Computed values

Q: What does harmonic free energies on RPBE//rev-vdW-DF2 give for the oxygen adatom layer on (010)-oriented ScSi with Sc/Si surface termination (axes chosen so that c < a < b) (simulation cell of 1.16 nm² in the surface plane) (remark: not checked against measurements; rough, and ignores reactions; a lower bound, as no denser layer was counted)?
A: The thermodynamic equilibrium coverage (T = 200 °C, p = 10 Pa O2) is 16.3 per nm², the thermodynamic equilibrium coverage (T = 300 °C, p = 10 Pa O2) is 16.3 per nm² and the thermodynamic equilibrium coverage (T = 400 °C, p = 10 Pa O2) is 16.3 per nm².

Q: What does harmonic free energies on optB88-vdW//rev-vdW-DF2 give for the CO adlayer on the Si/Ti-terminated C54-TiSi2(131) surface (a < b < c) (simulation cell of 1.11 nm² in the surface plane) (remark: not checked against measurements; rough, and ignores reactions)?
A: The thermodynamic equilibrium coverage (T = 200 °C, p = 10 Pa CO) is 7.2 per nm², the thermodynamic equilibrium coverage (T = 300 °C, p = 10 Pa CO) is 0.9 per nm² and the thermodynamic equilibrium coverage (T = 400 °C, p = 10 Pa CO) is 0.9 per nm².

Task: estimate the harmonic free energies on optB88-vdW//rev-vdW-DF2 result for Zn/Cu(111) adlayer system with atomic Zn (simulation cell of 0.9 nm² in the surface plane) (remark: not checked against measurements; rough, and ignores reactions).
Answer: equilibrium coverage (400 °C, under 10 Pa of Zn) 0.0 per nm²

Q: What does harmonic free energies on RPBE//rev-vdW-DF2 give for an adlayer of atomic N on Al-terminated D023-ZrAl3(110) (simulation cell of 1.47 nm² in the surface plane) (remark: not checked against measurements; rough, and ignores reactions)?
A: The thermodynamic equilibrium coverage (T = 400 °C, p = 10 Pa N2) is 0.7 per nm².

Q: What does harmonic free energies on RPBE//rev-vdW-DF2 give for an adlayer of atomic I on Pt(111) (1.29 nm² cell) (remark: rough, and ignores reactions)?
A: The thermodynamic equilibrium coverage (T = 200 °C, p = 10 Pa I2) is 4.7 per nm², the thermodynamic equilibrium coverage (T = 300 °C, p = 10 Pa I2) is 3.1 per nm² and the thermodynamic equilibrium coverage (T = 400 °C, p = 10 Pa I2) is 3.1 per nm².

Task: estimate the harmonic free energies on RPBE//rev-vdW-DF2 result for the iridium (211) surface with adsorbed NH3 (simulation cell of 1.09 nm² in the surface plane) (remark: rough, and ignores reactions).
Answer: thermodynamic equilibrium coverage (T = 200 °C, p = 10 Pa NH3) 0.0 per nm², thermodynamic equilibrium coverage (T = 300 °C, p = 10 Pa NH3) 0.0 per nm² and thermodynamic equilibrium coverage (T = 400 °C, p = 10 Pa NH3) 0.0 per nm²

Task: estimate the harmonic free energies on rev-vdW-DF2 result for F adlayer on the mixed Co/Si-terminated CoSi2(110) surface (simulation cell of 1.21 nm² in the surface plane) (remark: not checked against measurements; rough, and ignores reactions; a lower bound, as no denser layer was counted).
Answer: thermodynamic equilibrium coverage (T = 200 °C, p = 10 Pa F2) 17.3 per nm², thermodynamic equilibrium coverage (T = 300 °C, p = 10 Pa F2) 17.3 per nm² and thermodynamic equilibrium coverage (T = 400 °C, p = 10 Pa F2) 17.3 per nm²

Task: estimate the harmonic free energies on r2SCAN+rVV10//rev-vdW-DF2 result for an adlayer of NH3 on Al-terminated RuAl(100) (1.07 nm² cell) (remark: not checked against measurements; rough, and ignores reactions).
Answer: thermodynamic equilibrium coverage (T = 200 °C, p = 10 Pa NH3) 0.0 per nm², thermodynamic equilibrium coverage (T = 300 °C, p = 10 Pa NH3) 0.0 per nm² and thermodynamic equilibrium coverage (T = 400 °C, p = 10 Pa NH3) 0.0 per nm²